Simulation summary

compound, system, method, remark, segregation energy from a substitutional site in bulk TiSi2 (negative if bound) (most stable site) [eV]
Co substituting for Si at the (131) twin boundary in C54 TiSi2, "one solute atom per 0.73 nm², with a the shortest axis and c the longest", RPBE, not checked against measurements, -1.29